| Formula | Case | Method | Remark | ¹⁷O quadrupole coupling constant (C_Q) [MHz] |
|---|---|---|---|---|
| low-density amorphous structure of InGaZnO4 at 5.53 grams per cubic centimetre | O atom (bonded to 2 In and 1 Ga at 1.85 to 2.09 Å), defect-free, quenched sample 3 | LAK on r2SCAN geometries | such values missed their lab check; a learned potential made the glass | 5.83 |